Simulation summary

1. In3 La9 O2 (space group P-3m1): r²SCAN (remark: metallic, and in good metals electrons carry most of the heat) ratio of bulk to shear moduli (K/G) 1.86, longitudinal sound velocity 3.61 km s⁻¹, transverse elastic wave velocity v_t 2.02 km s⁻¹, average speed of sound 2.25 km s⁻¹, Debye temperature 219 K, minimum lattice thermal conductivity 0.45 W/(m K)
2. C20H12Cl2N2Pd (space group P-1): r2SCAN+rVV10 convex hull distance ΔE_hull 333 meV per atom, E_coh 5.31 eV/atom, density 1.80 g cm⁻³
3. NiRuZnGe (space group F-43m): r²SCAN ω_p 5.23 eV, rms electron group velocity at E_F 5.42 ×10⁵ m/s, ρ·λ 11.5 ×10⁻¹⁶ Ω m²
4. Y2InTe4 (space group Fd-3m): r2SCAN+rVV10 bare Drude plasma energy 2.36 eV, lowest volume plasmon energy E_p 0.72 eV, width of the transparency window above the plasmon 0.13 eV, solar absorptance α_s (opaque) 72 %, daylight transmittance of a 10 nm film 54 %, average interband contribution to Im(ε) in the 800–2500 nm range 2.5
5. orthorhombic CuGeO3: r2SCAN+U ⟨μ_spin(Cu)⟩ including induced moments 1 μB
6. C1 S3 Y4 (space group Cmmm): r²SCAN elastic constant C11 185 GPa, elastic constant C12 40.6 GPa, elastic constant C13 79.2 GPa, elastic constant C22 228 GPa, elastic constant C23 32.1 GPa, elastic constant C33 199 GPa
7. AgBr2Cl6 (space group C2/c): r2SCAN+rVV10 mean Bader charge on silver atoms 0.83 e, mean Bader charge on bromine atoms 0.23 e, mean Bader charge on chlorine atoms -0.22 e
8. Mg1 Ni2 Ti1 (space group P4/mmm): r²SCAN mean Bader charge on magnesium atoms 1.55 e, mean Bader charge on titanium atoms 1.38 e, mean Bader charge on nickel atoms -1.46 e
9. CaRh2Sn2 (space group I4/mmm): r²SCAN mean Bader charge on calcium atoms 1.45 e, mean Bader charge on rhodium atoms -0.76 e, mean Bader charge on tin atoms 0.03 e
10. Ga4 Pd1 Ru3 (space group Pmmm): r²SCAN ΔH_f -0.45 eV/atom
11. Rb3ScAs2 (space group Ibam): r2SCAN+rVV10 electron effective mass along [100] 0.40 m₀, electron effective mass along b 0.48 m₀, m_e* along c 0.50 m₀
12. La4 Ni1 Zn1 (space group F-43m): r²SCAN average QTAIM atomic volume of La 29.2 Å^3, average QTAIM atomic volume of Ni 24.5 Å^3, average QTAIM atomic volume of Zn 27.5 Å^3
13. As3 Ba6 S1 (space group P21/c): r2SCAN+rVV10 average QTAIM atomic volume of Ba 34.2 Å^3, average QTAIM atomic volume of As 49.9 Å^3, average QTAIM atomic volume of S 36.4 Å^3
14. In1 Pd2 Zn1 (space group P4/mmm): r²SCAN ratio of absorption cross-section to particle volume for a small sphere suspended in water at wavelengths of 400 to 700 nm 34 μm²/μm³, ratio of absorption cross-section to particle volume for a small sphere suspended in water at wavelengths of 700 to 1350 nm 2.0 μm²/μm³
15. Ca1 Li2 O7 P2 (space group R32): r²SCAN average QTAIM atomic volume of Li 3.4 Å^3, average QTAIM atomic volume of Ca 12.5 Å^3, average QTAIM atomic volume of P 2.8 Å^3, average QTAIM atomic volume of O 17.9 Å^3
16. Na4NiPd3O8 (space group C2/m): r2SCAN+U ⟨μ_spin(Ni)⟩ including induced moments 2 μB
17. K2NaSb (space group P63/mmc): r2SCAN+rVV10 ΔH_f -0.58 eV/atom
18. Ag2CuGaF6 (space group P21/c): r²SCAN total magnetic moment per atom 0.01 μB/atom
19. Ca4 Ga1 Zn1 (space group P4/mmm): r²SCAN logarithmic volume derivative of the magnetic moment -5.81, bulk modulus (K) 26.6 GPa
20. Ga4 Ni5 Y2 (space group Fmmm): r²SCAN Ga 4p electron count per atom (filled states) 2.5, Ga 4p-band center vs. E_F (occupied states) -3.34 eV
21. NaAcCl4 (space group I41/amd): r2SCAN + SOC energy separation of the spin-split valence bands 0.00 meV, VB spin-splitting coefficient α 0.00 eV Å, conduction-band spin splitting 0.00 meV, linear spin-splitting coefficient of the conduction band 0.00 eV Å
22. Ag2ZrSeS2 (space group C2/m): r²SCAN mean Bader charge on silver atoms 0.37 e, mean Bader charge on zirconium atoms 2.09 e, mean Bader charge on selenium atoms -0.95 e, mean Bader charge on sulfur atoms -0.94 e
23. Y6As3P2Te (space group C2/m): r²SCAN K_0 82 GPa
24. Ag2Ga5Al5 (space group C2/m): r²SCAN V_zz(Ag) 2.19 ×10²¹ V/m², Ag quadrupolar asymmetry parameter η_Q 0.82
25. F4 Mn1 V1 (space group P21/c): HSE06 magnitude of the largest Mn magnetic moment within atomic spheres 4.26 μB, magnitude of the largest V magnetic moment within atomic spheres 2.29 μB
26. Ca2 Cu1 Sr1 (space group Cmcm): r²SCAN Re(ε) at 633 nm -9.9, dielectric loss factor ε″ at 633 nm wavelength 6.2
27. Cl4 Cs1 Hg1 K1 (space group P21/m): r2SCAN+rVV10 electron density-of-states effective mass 0.70 m₀, CB effective density of states at 300 K 1.5e+19 cm⁻³, energy of the next conduction band above the lowest one 0.55 eV, hole effective mass m_h* 1.6 m₀, valence-band density-of-states effective mass 6.9 m₀, hole effective density of states (Nv) at 300 K 4.6e+20 cm⁻³
28. Al1 Mg1 Ni1 (space group Pnma): r²SCAN Re(ε) at 633 nm -9.9, dielectric loss factor ε″ at 633 nm wavelength 18
29. Ag1 I3 Rb1 (space group Cmc21): r2SCAN+rVV10 V_zz(Rb) -2.45 ×10²¹ V/m², Rb quadrupolar asymmetry parameter η_Q 0.19, magnitude of the Rb quadrupole coupling constant 7.92 MHz, Rb NQR frequency ν_NQR (highest line) 3.98 MHz, V_zz(Ag) 7.97 ×10²¹ V/m², Ag quadrupolar asymmetry parameter η_Q 0.52
30. Fr2TlYF6 (space group Fm-3m): r²SCAN mean atomic volume 22.8 Å³/atom
31. O8 Rb1 Sb1 V2 (space group Pnma): r2SCAN shifted to the HSE06 gap refractive index along the a axis at 589 nm 1.98, refractive index along the b axis at 589 nm 1.91, RI at 589 nm (along c) 1.97
32. Cu1 O3 Se1 (space group Pbca): r2SCAN shifted to the HSE06 gap refractive index along the a axis at 589 nm 2.22, refractive index along the b axis at 589 nm 2.18, RI at 589 nm (along c) 1.86